DFT results

| Crystal | Symmetry | Case | Method | Result |
|---|---|---|---|---|
| InGaSe2 | P-3m1 | sheet, 4 layers | r2SCAN+D3(BJ) | computed min. direct gap 1.103 eV |
| TiSiO4 | P2 | neutral Ti monovacancy (site 2 of 3), 36 atoms per supercell | PBE | total magnetic moment per cell 2 μB; max. atomic spin moment m_s 0.288 μB |